Simulation summary

DFT (r2SCAN) gives Zn3AsTe2 in Cmc21 a mass density of 5.57 g cm⁻³, a formation energy ΔEcp relative to the most competing phases of 106 meV atom⁻¹, an atomisation energy per atom of 2.32 eV per atom and a total DOS at the Fermi energy of 0.43 per eV per atom.
r2SCAN+rVV10 gives Pb2HgCrO6 in P-1 a mass density of 7.75 g cm⁻³, a formation energy ΔEcp relative to the most competing phases of -4 meV atom⁻¹ and an atomisation energy per atom of 4.23 eV per atom.
DFT (r2SCAN) gives YO(OH) in I4/m a mass density of 3.35 g cm⁻³, a formation energy ΔEcp relative to the most competing phases of 87 meV atom⁻¹ and an atomisation energy per atom of 5.81 eV per atom.
r2SCAN+rVV10 predicts that full-Heusler Ru2VGe has a mass density of 10.18 g cm⁻³, a formation energy ΔEcp relative to the most competing phases of -79 meV atom⁻¹, an atomisation energy per atom of 6.03 eV per atom and a total DOS at the Fermi energy of 0.64 per eV per atom.